RuSn2 (I4/mcm), As substituting for Sn, 1 in 16 by BEEF-vdW (remark: doubtful: it includes the strain energy of another functional's geometry) -> substitution energy 0.11 eV
monoclinic gallium(III) sulfide (Cc, no. 9), Bi-for-S substitution (Bi_{S}) (site 2 of 3), 1 of 18 replaced by TM (remark: doubtful: it includes the strain energy of another functional's geometry) -> substitution energy 2.33 eV
GeSi4Sn (P3m1, no. 156), As-for-Sn substitution (As_{Sn}) (next to 1 Ge and 3 Si), 1 of 6 replaced by MACE-MPA-0 (machine-learned potential) -> substitution energy -0.47 eV
AlRu2Sc8 (Cm, no. 8), Y-for-Sc substitution (Y_{Sc}) (5-fold site), 1 of 24 replaced by PET-OMat-S (machine-learned potential) -> substitution energy 0.11 eV
AgHg2AlSe4 (I-42m), In substituting for Hg, 1 in 8 by r2SCAN+SOC (remark: doubtful: it includes the strain energy of another functional's geometry) -> substitution energy -0.23 eV
Ge2InYb2 (P4/mbm, no. 127), Cd-for-In substitution (Cd_{In}), 1 of 6 replaced by DFT (PBEsol) -> substitution energy 0.14 eV
Ag4Mg6Y (P-6m2, no. 187), Ca-for-Mg substitution (Ca_{Mg}) (4-fold site), 1 of 18 replaced by GAM (remark: doubtful: it includes the strain energy of another functional's geometry) -> substitution energy 0.19 eV
Be4FeSi (F-43m), Mn substituting for Fe, 1 in 8 by r2SCAN meta-GGA -> substitution energy 0.43 eV
BaSb3 (C2/m), Bi substituting for Sb (3-fold site), 1 in 24 by optB88-vdW (remark: doubtful: it includes the strain energy of another functional's geometry) -> substitution energy 0.10 eV
AgCu2TiS4 (I-42m), Se substituting for S, 1 in 16 by PET-OMat-S (machine-learned potential) -> substitution energy 0.24 eV
CGaNbTi (P-6m2, no. 187), Hf-for-Nb substitution (Hf_{Nb}), 1 of 8 replaced by BEEF-vdW -> substitution energy -0.23 eV
As3Ga4N (Amm2, no. 38), Si-for-Ga substitution (Si_{Ga}) (next to 2 N), 1 of 16 replaced by HSE06 hybrid DFT -> substitution energy -0.34 eV
Ba3CaFe2O9 (P-3m1, no. 164), In-for-Fe substitution (In_{Fe}), 1 of 4 replaced by DFT (PBEsol) -> substitution energy 2.33 eV
Sb2Se4V (P-1, no. 2), W-for-vanadium substitution (W_{V}) (site 1 of 2), 1 of 4 replaced by r2SCAN+rVV10 (remark: doubtful: it includes the strain energy of another functional's geometry) -> substitution energy 3.47 eV
tin sesquisulfide, Sb-for-S substitution (Sb_{S}) (2-fold site) in a sheet, 1 of 18 replaced by r2SCAN meta-GGA -> substitution energy 1.66 eV
InGa5S6 (P3m1), Ge substituting for In, 1 in 4 by r2SCAN+D3(BJ) -> substitution energy 1.73 eV
BaPtBi3 (P1), La substituting for Ba, 1 in 6 by DFT (PBEsol) -> substitution energy 0.24 eV
chalcopyrite cadmium tin arsenide (I-42d, no. 122), P-for-As substitution (P_{As}), 1 of 20 replaced by HSE06 hybrid DFT (remark: doubtful: it includes the strain energy of another functional's geometry) -> substitution energy 0.02 eV
Si7Ti10 (P-31m, no. 162), Al-for-Si substitution (Al_{Si}) (12-fold site), 1 of 14 replaced by r2SCAN meta-GGA -> substitution energy 1.18 eV
Al3In4Sb7 (Cm, no. 8), Sn-for-Sb substitution (Sn_{Sb}) (site 5 of 7), 1 of 21 replaced by PET-OMAD-S (machine-learned potential) -> substitution energy 0.72 eV
Al3GaN2P2 (P3m1, no. 156), B-for-Ga substitution (B_{Ga}), 1 of 4 replaced by r2SCAN+D3(BJ) (remark: doubtful: the cell isn't fully relaxed) -> substitution energy -0.33 eV
In4Ga2P3Sb3 (P1), Ge substituting for In (site 2 of 2), 1 in 8 by r2SCAN+rVV10+SOC (remark: doubtful: it includes the strain energy of another functional's geometry) -> substitution energy 1.25 eV
Se2Y3 (P-3m1, no. 164), S-for-Se substitution (S_{Se}), 1 of 14 replaced by HSE06 hybrid DFT -> substitution energy -0.41 eV
ordered Cd0.75Zn0.25Te (Pm, no. 6), Bi-for-Cd substitution (Bi_{Cd}) (site 1 of 3), 1 of 12 replaced by PET-OMat-S+D3(BJ) (machine-learned potential) -> substitution energy 1.56 eV
AuGa4Pd3Sr2 (P-4m2, no. 115), In-for-Ga substitution (In_{Ga}) (site 1 of 3), 1 of 16 replaced by TM (remark: doubtful: it includes the strain energy of another functional's geometry) -> substitution energy 0.25 eV
Bi2Te3-type indium(III) telluride (R-3m, no. 166), Y-for-In substitution (Y_{In}), 1 of 14 replaced by PET-OMat-S (machine-learned potential) (remark: doubtful: it includes the strain energy of another functional's geometry) -> substitution energy -2.94 eV
Mo2Ga2C (P63/mmc), Si substituting for Mo, 1 in 16 by PET-MAD-S 1.6 (machine-learned potential) -> substitution energy 2.27 eV
BiCsO2 (C2/c, no. 15), Pb-for-Bi substitution (Pb_{Bi}), 1 of 8 replaced by r2SCAN meta-GGA -> substitution energy 1.26 eV
ZrAuGe2 (P4/nmm), Al substituting for Ge (next to 4 Ge and 4 Zr), 1 in 16 by SevenNet-l3i5 (machine-learned potential) -> substitution energy -0.23 eV
Cu2ZnSiSe4 (Pmn21), B substituting for Zn, 1 in 4 by r2SCAN+D3(BJ)-ATM (remark: doubtful: it includes the strain energy of another functional's geometry) -> substitution energy 3.48 eV
fluorite-type nickel disilicide, Mg-for-Si substitution (Mg_{Si}), 1 of 32 replaced by PET-MAD-S 1.6 (machine-learned potential) -> substitution energy -0.46 eV
N6TiVW4 (Pm, no. 6), C-for-N substitution (C_{N}) (site 4 of 6), 1 of 12 replaced by DFT-LDA (remark: doubtful: it includes the strain energy of another functional's geometry) -> substitution energy 1.47 eV